With rev-vdW-DF2//r²SCAN+rVV10, we obtain for the reaction SiH2* → SiH* + H* (decomposition of an adsorbed fragment; the group's H moves to a surface Si atom that is two bonds from its site) bridging the two atoms of one dimer (Si and Si) on otherwise clean Si0.5Ge0.5(001)-(2×1) strained to the Si lattice constant (−2.0%) (2.36 nm² cell) (remark: not checked against measurements; one random arrangement of the alloy; the path was followed in a higher electronic state) a reaction energy (negative = exothermic) of 0.16 eV.
Calculations on the reaction of adsorbed RuF5 with adsorbed Al to form adsorbed RuF4 and adsorbed AlF on Al/Ru-terminated RuAl(110) with RPBE//rev-vdW-DF2 (remark: this method puts whole depositions too far uphill) yield a ΔE_rxn (species adsorbed separately) of -2.24 eV.
With rev-vdW-DF2, we obtain for the reaction SiClN(CH3)2* → SiN(CH3)2* + Cl* on Sc/Si-terminated ScSi(010) (axes c < a < b) (remark: not checked against measurements) a ΔE_rxn (species adsorbed separately) of -1.55 eV.
Calculations on SiF3I* → SiF3* + I* on Co/Si-terminated CoSi2(110) with RPBE//rev-vdW-DF2 (remark: not checked against measurements) yield a ΔE_rxn (species adsorbed separately) of -0.89 eV.
Calculations on the reaction Al(CH3)2Cl2* + NiCl* → Al(CH3)Cl2* + Ni(CH3)Cl* on Al-terminated NiAl(100) with r²SCAN+rVV10//rev-vdW-DF2 (remark: this method puts whole depositions too far uphill) yield a ΔE_rxn (species adsorbed separately) of -0.99 eV.
Calculations on the reaction H* + Cl* → HCl(g) (recombinative desorption) at neighbouring atoms of two dimers in one row (Ge-H and Sn-Cl) on otherwise H-covered Ge(001) with a (2×1) reconstruction (2.56 nm² cell) with r²SCAN+rVV10 (remark: not checked against measurements) yield a reaction energy to the separated products of 2.15 eV.
Calculations on the reaction Al(iPr-amd)(C2H5)2* → Al(C2H5)2* + iPr-amd* on Al/Cu-terminated θ-CuAl2(101) (iPr-amd: N,N'-diisopropylacetamidinate) with optB88-vdW//rev-vdW-DF2 (remark: this method puts whole depositions too far uphill) yield a ΔE_rxn (species adsorbed separately) of 0.04 eV.
Calculations on the etch step (*N)2(*NH)SiF + HF(g) + NH3(g) → (*N)2SiF2 + *NH2 + NH3(g) (HF breaking the Si-N back bond (to *NH), with NH3 as the proton's relay) on amorphous Si3N4 functionalized with NH2 (4.3/nm²) and NH (4.3/nm²) (at the Si that starts bonded to F at 1.61, N at 1.70, N at 1.78 and N at 1.82 Å, whose 1.70 Å bond breaks, 1.16 nm² cell) with RPBE//r²SCAN+rVV10 (remark: not checked against measurements; one patch of a glass that a learned potential made; one site of one small amorphous model; other bonds change too; the surface is metastable, as it has a lower form) yield a ΔE_r for the most favorable site identified (isolated reactants → isolated products) of 1.63 eV.